Calculated properties

When tetragonal Au2O2Se (I4/mmm, #139) is calculated with DFT (r2SCAN), the V/N is 15 Å³/atom.
We ran DFT (PBE) on trigonal VGaC2 (P3m1, #156) (+2% (0001) biaxial strain) and found that its V/N is 13 Å³/atom.
When CoGe2 (Cmce) (+1% biaxial strain in the (001) plane, other dimensions held) is calculated with DFT (PBEsol), the mean nearest-neighbor separation is 2.456 Å, the shortest Co nearest-neighbour distance is 2.455 Å and the maximum first-shell bond length around cobalt is 2.530 Å.
When rhombohedral ScGa3O6 (R3, #146) (at the lattice parameters of Ga3AlO6) is calculated with DFT (PBEsol), the mean nearest-neighbor separation is 1.897 Å and the mean distance between the scandium site and the 6 closest atoms is 2.063 Å.
When cubic FeLaO3 (Pm-3m, #221) is calculated with LDA (VWN), the density of electronic states g(E) within roughly 0.2 eV on either side of the Fermi level is 0.496 states/eV per atom, the spin polarisation of the electronic states near the Fermi level is -64.65 % and the largest atomic spin magnetic moment is 2.301 μB. When FeLaO3 (Pnma) is measured, the ordered moment is 4.6 μB (for Fe).
When trigonal NbSi5C6 (P3m1, #156) (+1.6% (0001) biaxial strain, out-of-plane dimension fixed) is calculated with PET-OMat-S (machine-learned potential), the strain energy Es is 8.275 meV/atom and the average in-plane normal stress (+ tensile, − compressive) is 7.278 GPa.
We ran DFT (PBEsol) on Heusler Co2FeSi and found that its magnetic moment per atom is 1.3 μB/atom. When Co2FeSi (Fm-3m) is measured, the saturation moment per atom is 1.5 μB (L2_1 Heusler).
When a free-standing 2D crystal of Ga5InTe5Se (biaxial in-plane strain ε = +2.25%) is calculated with DFT (PBEsol), the strain energy Es is 6.664 meV/atom and the mean in-plane stress (σxx + σyy)/2 (negative in compression) is 1.137 N/m.
We ran DFT-LDA on K2Sn2CS (P3m1) and found that its E_form is 0.1 eV/atom.
We ran DFT (PBE) on tetragonal HfZrSr2O6 (I4/m, #87) and found that its electron band mass is 0.67 mₑ.
When h-WO3 (P6/mmm, #191) is calculated with DFT (PBE), the C33 is 569.0 GPa, the C44 is 61.34 GPa, the Poisson's ratio νH in the Hill approximation is 0.233, the longitudinal wave velocity of the polycrystalline aggregate is 7.223 km/s, the speed of sound (shear waves, polycrystal) is 4.260 km/s and the elastic-constant Debye temperature TD is 568.8 K. In the lab, WO3 (phase not stated) shows a Debye temperature of 380 K (1 to 55 K, calorimetric, heat capacity).
When MoSi2-type AlAu2 is calculated with DFT (PBEsol), the V/N is 16 Å³/atom.
We ran DFT (PBEsol) on elpasolite YNaCs2F6 and found that its wavenumber of the lowest-lying optical phonon at the Brillouin zone centre (negative if imaginary) is 64.89 1/cm.
We ran MACE-MPA-0 (machine-learned potential) on tetragonal TiSnPb2O6 (P4/mmm, #123) and found that its modulus of rigidity (Hill average) is 80.79 GPa, its E_Hill is 207.7 GPa, its C11 is 274.1 GPa, its C12 is 109.2 GPa, its C13 is 106.1 GPa and its C33 is 259.1 GPa.
We ran DFT (PBEsol) on orthorhombic Ni3Co2Si10 (Immm, #71) (+1% (001) biaxial strain) and found that its V/N is 13 Å³/atom.
We ran rev-vdW-DF2 on H2SeO3 (P1) (at 2 GPa) and found that its electron band mass is 1.03 mₑ.